Simulation summary

r2SCAN+rVV10 predicts that the reaction [C8H17O3P]H* + Ru(EtCp)2 → [C8H17O3P]Ru(EtCp)* + EtCpH (Ru(EtCp)2 = bis(ethylcyclopentadienyl)ruthenium) at a full inhibitor layer of octylphosphonic acid (bound by OctPO3H2 + OH* → PC8H18O3* + H2O; 0.7 per nm²) on SiOCH model surface of methylated a-SiO2 (2.8 Si-CH3/nm², 1.4 OH/nm²) (1.45 nm² cell) (remark: an unconfirmed saddle; one patch of a glass that a learned potential made; the slab may have a lower form) has a H–C distance between the reacting atoms in the transition state of 1.45 Å, a Ru–O distance between the reacting atoms in the transition state of 2.22 Å, an O–H distance between the reacting atoms in the transition state of 1.18 Å, a reacting ruthenium–carbon distance at the transition state, shortest of 5 of 2.10 Å and a longest reacting Ru–C distance at the TS (of 5) of 3.05 Å.